First-principles data

Crystal; Symmetry; Case; Theory; Seebeck coefficient α (no doping, 900 K, 1/τ ∝ DOS) [μV K⁻¹]
Sb2SeCl; R-3m; temperature: 900; scattering in proportion to the density of states in r²SCAN with spin-orbit coupling; -79